DFT results

r2SCAN+rVV10 gives WOCl2 in P63/m an energy of formation of -1.36 eV per atom. When WOCl2 (phase not stated) is measured, the formation enthalpy is -648 kJ/mol, or -1.68 eV/atom (298 K). PBE predicts that GdZn2 in Imma has a largest atomic moment of 7.06 μB, a magnetisation of 1.39 T, a size of the spin polarisation at Fermi level of 20 % and a lead of parallel spins over the best other order of 7 meV per magnetic atom. r2SCAN+rVV10 predicts that RbFeS2 in C2 has a largest atomic moment of 3.45 μB, a magnetisation of 0.00 T and a lead of parallel spins over the best other order of -420 meV per magnetic atom. When RbFeS2 (C2/c) is measured, the ordered moment is 1.83 μB (for Fe, moment slightly tilted from chain axis). r2SCAN+rVV10 gives ArAs2 in P-3m1 a density of 3.51 g/cm³, an energy above competing phases of 27 meV/atom and a cohesive energy of 2.05 eV/atom. r2SCAN+rVV10 gives Mn(NH3)Se in P21/m a volume of 14.7 Å³ per atom. PBE gives MnBe2 in P63/mmc a largest atomic moment of 1.17 μB, a magnetisation of 0.00 T, a size of the spin polarisation at Fermi level of 0.0 % and a lead of parallel spins over the best other order of -28 meV per magnetic atom. r2SCAN+D4 gives PtP4F12 in I-43m a volume of 15.6 Å³ per atom. r2SCAN predicts that Re2NiIr2 in I4/mmm (remark: the magnetic order is undecided) has a net moment of 0.00 μB per atom.